Compound & Space group & Case & Theory & Remark & Result & measured \\
\hline
CrFeAs2 & P-3m1, #164 & +1% biaxial strain in the (0001) plane & DFT-PBE & - & total magnetic moment per atom 0.62 μB/atom & - \\
MoAs2 (molybdenum diarsenide) & C2/m, #12 & - & DFT-PBE & - & mean density of states in a window of roughly ±0.2 eV centred on EF 0.359 states/eV per atom & - \\
RuAl2 & Fddd & +1% uniaxial strain along [100] & DFT-r2SCAN & - & longest Ru–X distance (X = first-shell neighbor) 2.740 Å; average strain perpendicular to the loading direction -0.194 % & - \\
ordered Hf0.5Zr0.25Ti0.25O2 & P-42m, #111 & +0.75% biaxial strain in the (001) plane & PET-OMat-S (machine-learned potential) & - & strain energy Es 1.604 meV atom⁻¹; avg. in-plane stress (+ = tension) 3.050 GPa & - \\
In2GaAs3 & P3m1 & - & DFT-PBEsol & - & E_form -0.21 eV/atom & - \\
3R-molybdenum disulphide & R3m, #160 & +2.4% uniaxial strain along [11-20], other dimensions held & r2SCAN+rVV10 & doubtful & electron band mass 0.62 m0 & MoS2 (P63/mmc): electron mass 0.85 m_e (approximate, electron-doped surface layer, density of order 1e13 cm-2, ARPES) \\
3R-niobium disulphide & - & - & GFN1-xTB (tight binding) & - & cell volume per atom 15.9 Å3/atom & - \\
HfSiS4 & I-4m2, #119 & at 5 GPa & DFT-PBEsol & - & calculated minimum direct energy gap 1.038 eV & - \\
TaNbTiVO8 & Cm, #8 & - & DFT-r2SCAN & doubtful: it includes the strain energy of another functional's geometry & E_form -2.93 eV/atom & - \\
IrCoNiSi6 & I4mm, #107 & -3% biaxial strain in the (001) plane & PET-MAD-S 1.6 (machine-learned potential) & - & cell volume per atom 13.3 Å3/atom & - \\
ZrSi4N5 & R-3m, #166 & - & AM05 & - & mean density of states in a window of roughly ±0.2 eV centred on EF 0.235 states/eV per atom & - \\
In4Ga2As3Sb3 & Amm2, #38 & at 3 GPa & DFT-PBEsol & - & longest Sb–X distance (X = first-shell neighbor) 3.011 Å; relative change in volume ΔV/V0 -5.373 % & - \\
BaAuFeAs2 & F222, #22 & - & RPBE & doubtful: it includes the strain energy of another functional's geometry & E_form -0.50 eV/atom & - \\
ScNbPb2F6 & Amm2 & - & rVV10 & - & ρ 6.699 g/cc; ⟨dNN⟩ 2.309 Å; lattice parameter a 7.305 Å; length of lattice vector b 3.022 Å; c-axis lattice parameter 14.97 Å; average distance from the Pb site to its 2 nearest neighbors 2.899 Å & - \\
ordered PbGe0.5Sn0.5 & R3m, #160 & - & DFT-r2SCAN & - & mean density of states in a window of roughly ±0.2 eV centred on EF 0.175 states/eV per atom; Fermi-surface average of vF 6.631 10⁵ m/s & - \\
ZrTe2 & - & sheet & DFT-PBEsol & - & mean density of states in a window of roughly ±0.2 eV centred on EF 0.340 states/eV per atom & - \\
SnSSe & P2/m, #10 & +2% uniaxial strain along [001] & PBE+D3(BJ) & without LO-TO splitting & highest optical phonon frequency at Γ 298 cm-1 & - \\
Fe3Pt6Ni2Ag & C2/m, #12 & -1.2% biaxial strain in the (010) plane & DFT-PBE & - & total magnetic moment per atom 1.12 μB/atom & - \\
Hf2S (dihafnium sulfide) & P6_3/mmc, #194 & -2.4% biaxial strain in the (0001) plane & DFT-PBEsol & - & cell volume per atom 18.2 Å3/atom & - \\
In2Al3N2As3 & R3m, #160 & - & optB86b-vdW & doubtful: it includes the strain energy of another functional's geometry & E_form -0.23 eV/atom & - \\
rocksalt vanadium monocarbide & Fm-3m, #225 & - & optB86b-vdW & without LO-TO splitting & highest optical phonon frequency at Γ 556 cm-1 & - \\
ordered Mg0.25Cd0.25Zn0.5S & P3m1, #156 & +1.5% biaxial strain in the (0001) plane, other dimensions held & DFT-r2SCAN & - & electron band mass 0.20 m0 & - \\
VPt2Se6 & - & ultrathin sheet & DFT-r2SCAN & - & calculated band gap 0.00 eV & - \\
PdAuSn8 & C222 & +1.5% uniaxial strain along [010] & MACE-MPA-0 (machine-learned potential) & - & cell volume per atom 25.5 Å3/atom & - \\